According to PBEsol, an orthorhombic diiron carbide(010) slab (Pbcm) (7.3 Å thick) has a net magnetic moment μ of 1.01 μB/atom. According to PBEsol+U, a tetragonal NpOSe(100) slab (P4/nmm) (3.8 Å thick) has a net magnetic moment μ of 1.00 μB/atom. According to r²SCAN, a tetragonal manganese dioxide(110) slab (I4/m) (20.6 Å thick) (remark: not the ground state) has a net magnetic moment μ of 1.00 μB/atom. At the PBEsol level, a rhombohedral PdNiF2(11-20) slab (R-3m) (7.1 Å thick) shows a net magnetic moment μ of 0.37 μB/atom. According to HSE06, a monoclinic Ga2V2O7(010) slab (C2/m) (12.8 Å thick) has a net magnetic moment μ of 0.18 μB/atom. According to r²SCAN, a rhombohedral GdTlSe2(11-20) slab (R-3m) (4.1 Å thick) has a net magnetic moment μ of 1.75 μB/atom. According to r²SCAN, an orthorhombic TaNbMnB4(010) slab (Imm2) (4.8 Å thick) has a net magnetic moment μ of 0.44 μB/atom. According to r²SCAN, a tetragonal Fe2Co(110) slab (I4/mmm) (4.0 Å thick) has a net magnetic moment μ of 2.59 μB/atom.